Computed values

As measured, CuAlS2 (I-42d) has a band gap of 3.5 eV (chalcopyrite, 298 K). With hybrid DFT (HSE06), we obtain for chalcopyrite CuAlS2 a calculated smallest direct gap of 3.16 eV.
Calculations on Co2AlSi2 (space group P3m1) (double counting: fixed, bands: r2scan, kelvin: 600) with r2SCAN+DMFT at 600 K with a fixed double counting, paramagnetic yield a DMFT gap in the paramagnetic phase of 0.0 eV, a DMFT mass renormalization of 1.17, a linear specific-heat coefficient γ (DMFT, per f.u.) of 3.3 mJ/(mol K²), a max. long-lived local moment m_z (DMFT, PM phase) of 0.06 Bohr magnetons and a largest unscreened (instantaneous) local moment along one axis within DMFT of 1.26 Bohr magnetons.
Calculations on MnFe6In3GaTiO18 (space group Pnn2) with r2SCAN+U yield an energy relative to competing phases of 62 meV atom⁻¹.
With hybrid DFT (HSE06), we obtain for Fe3MoO6 (space group R-3) (remark: the magnetic order is undecided) a magnetic moment per atom of 1.2 μB/atom.
With DFT (r2SCAN), we obtain for MnHfN (space group P2_1/m) a D_calc of 10.92 g cm⁻³, an atomization energy per atom of 6.01 eV/atom and a DOS(E_F) of 0.328 per eV per atom.
Calculations on Mg3IrO5 (space group C2/m) with DFT (r2SCAN) (remark: without spin-orbit coupling) yield a calculated band gap E_g of 0.2 eV.
Calculations on PtSeO3 (space group P2_1/m) with r2SCAN+rVV10 yield a magnetic moment per atom of 0.0 μB/atom.
With r2SCAN+rVV10, we obtain for Si2CO6 (space group Ima2) a formation energy from the elements of -2.5 eV/atom.